ordered CsCl0.75Br0.25 (100) surface (space group I4/mmm), 7.0 Å thick / HSE06 / electron affinity 0.94 eV
Au1 P1 Sr1 (100) surface (space group I4_1md), 8.5 Å thick / r2SCAN / mean distance to the nearest neighbour 2.634 Å / distance between the film's outermost nuclei 6.609 Å / shortest distance between two atoms 2.333 Å
Sn2 V1 (0001) surface (space group P6_222), 4.9 Å thick / HSE06 / calculated band gap 0.00 eV
Be1 S2 Se2 Zn3 (11-20) surface (space group R3m), 9.5 Å thick / SevenNet-0 (machine-learned potential) / surface energy 0.38 J/m²
B1 Co6 Hf2, (111)-cut slab, approximately 9 Å thick, indexed in the ordered unit cell, with Ir on the outermost Co sites / r2SCAN / magnetic moment 0.31 μB per atom
Co2 Si2 Zr1 (space group I4/mmm), Ag dopant on a Zr site, substitution level 1/5 / BEEF-vdW / density of states within about 0.4 eV of the Fermi level 0.568 states/eV per atom
Ag1 Ga1 Sn2 (space group P4/mmm) / WC (remark: doubtful: it includes the strain energy of another functional's geometry) / formation energy 0.03 eV per atom
Ba5 Sb3 (space group P6_3/mcm), neutral Ba vacancy (14-fold site), 32-atom supercell, Sb-rich conditions / PBEsol / formation energy -0.63 eV
Cu4 Pd5 W1 (space group P4/mmm) / PBEsol / density of states within about 0.2 eV of the Fermi level 0.641 states/eV per atom / shear modulus (Hill average) 69.40 GPa / Young's modulus (Hill average) 186.7 GPa / elastic constant C11 294.9 GPa / elastic constant C12 134.7 GPa / elastic constant C13 184.4 GPa
Cd3 Hg2 Sb1 Se5 Zn1 (space group P1), short dopant–dopant distance / r²SCAN+D3(BJ) / calculated widest gap near the Fermi level 0.540 eV / calculated gap between filled and empty levels 0.540 eV
Hg2SiS4 (space group I-4), neutral S-on-Hg antisite (site 2 of 2), 35-atom cell / r2SCAN / calculated widest gap near the Fermi level 1.390 eV / calculated gap between filled and empty levels 1.390 eV
C5 Ge7 (space group Cm), Al dopant on a Ge site (site 5 of 7), substitution level 1/21 / r2SCAN / density of states within about 0.4 eV of the Fermi level 0.099 states/eV per atom
Fe2 Ni1 Pd1 Pt2 (010) surface (space group Cm), 5.7 Å thick / HSE06 / density of states within about 0.2 eV of the Fermi level 0.272 states/eV per atom / spin polarisation near the Fermi level -39.04 % / largest spin moment on one atom 3.574 μB
Fe2Co3Ga (space group P-3m1), (10-10) surface, 3.4 Å film / r2SCAN / work function 4.29 eV
HfZr4TiN6 (space group Pm) / r2SCAN / density of states within about 0.4 eV of the Fermi level 0.342 states/eV per atom
F3 O3 Rb3 W1 (space group R3), H dopant on an O site, substitution level 1/9 / r2SCAN (remark: doubtful: two programs disagree under PBEsol) / largest spin moment on one atom 0.397 μB
Ca1 Ga1 Rh2 Si1 (space group I4mm), Zn dopant on a Si site, substitution level 1/5 / BEEF-vdW (remark: doubtful: it includes the strain energy of another functional's geometry) / substitution energy 1.45 eV
In1 P1 Y2 (space group R-3m), neutral antisite Y on the In sublattice, 28-atom supercell, referenced to the pure elements / PET-OMat-S (machine-learned potential) / formation energy 1.50 eV
Fe1 Ga2 Y8 (110) surface (space group C2/m), 9.5 Å thick / HSE03 / work function 3.11 eV
Mg1 S8 Sr3 Y3 (space group R-3m) / SG4 / density of states within about 0.4 eV of the Fermi level 0.184 states/eV per atom
Mo6 Ta1 Ti2 (001) surface (space group C2/m), 8.2 Å thick / r2SCAN / density of states within about 0.2 eV of the Fermi level 0.962 states/eV per atom
Cl6 Os1 Tl1 (space group R-3m), neutral Tl vacancy, 32-atom supercell, referenced to the pure elements / PBEsol / formation energy 2.44 eV
Li2TeF6 (space group P-31m), (10-11) surface, 9.6 Å film / PET-MAD-S 1.6 (machine-learned potential) / surface energy 0.30 J/m²
Cd6 S2 Se3 Te1 (space group Cm), Bi dopant on a Se site (site 2 of 3), substitution level 1/9 / r2SCAN / net spin moment of the cell 1 μB / largest spin moment on one atom 0.224 μB